Computed values

We ran r2SCAN+rVV10 with independent particles and r2SCAN+rVV10's gap, where absorption reaches 1 per μm on cubic Cl6PtTl2 in Fm-3m (remark: by direct transitions alone, 0.95 eV above the indirect gap) and found that its photon energy at which the absorption coefficient reaches 1 μm⁻¹ is 2.62 eV. When α-Mg3Sb2 is calculated with DFT-r2SCAN, the electronic dielectric constant is 11.26. We ran Boltzmann equation in PET-MAD, on a structure that the potential relaxed and DFT didn't on trigonal PdPt2S6 in P3m1 (temperature: 300) and found that its orientationally averaged κ_ph at T = 300 K from the BTE with MLIP force constants is 95.68 W/(m·K), its lattice thermal conductivity along the most conductive direction at 300 K from the Boltzmann transport equation with a machine-learned potential is 142.94 W/(m·K), its MLIP-BTE phonon thermal conductivity at 300 K, minimised over all directions is 1.17 W/(m·K), its κ_L,max/κ_L,min at 300 K (MLIP, BTE) is 122.49, its isotropic average of κ_l at 300 K in the absence of isotopic disorder (MLFF-based Boltzmann transport calculation) is 104.0 W/(m·K) and its mean frequency-normalised phonon linewidth at 300 K from MLIP-based Boltzmann transport is 0.3 %. When tetragonal Ag2As2Ca in I4/mmm is calculated with a learned potential, which relaxed it where DFT didn't, the MLIP-optimized volume is 20.74 Å³/atom, the MLIP formation energy of the MLIP-relaxed structure is -0.392 eV per atom and the MLIP hull distance at the MLIP-optimized geometry is 123 meV atom⁻¹. When tetragonal Bi2LaPd2 in P4/nmm is calculated with DFT-r2SCAN, the ρ is 10.26 g/cm³, the formation energy ΔE_cp relative to the most competing phases is 73 meV atom⁻¹, the cohesive energy is 4.05 eV per atom and the total DOS at the Fermi energy is 0.44 per eV per atom. We ran DFT-PBEsol on rhombohedral N2SY2Zn in R-3m and found that its heat of formation is -1.45 eV per atom. We ran DFT-r2SCAN on LaNb3Pb in P4/nmm and found that its ρ is 8.49 g/cm³, its formation energy ΔE_cp relative to the most competing phases is 149 meV atom⁻¹, its cohesive energy is 5.38 eV per atom and its total DOS at the Fermi energy is 0.96 per eV per atom. When tetragonal Mo2O6Pb in P4/mmm is calculated with DFT-r2SCAN, the ρ is 6.95 g/cm³, the formation energy ΔE_cp relative to the most competing phases is 75 meV atom⁻¹, the cohesive energy is 5.40 eV per atom and the total DOS at the Fermi energy is 0.26 per eV per atom. We ran DFT-r2SCAN on hexagonal CN4Th2 in P63/mmc and found that its heat of formation is -1.47 eV per atom. We ran DFT-r2SCAN on Ir3Pb7 in Im-3m and found that its average volume per atom is 23.9 Å³/atom. When orthorhombic AlGeSc in Cmcm is calculated with DFT-r2SCAN, the electron-phonon resistivity at 300 K is 20.6 μΩ cm. When monoclinic O13Rb2W3Y2 in C2/c is calculated with DFT-r2SCAN, the heat of formation is -2.71 eV per atom.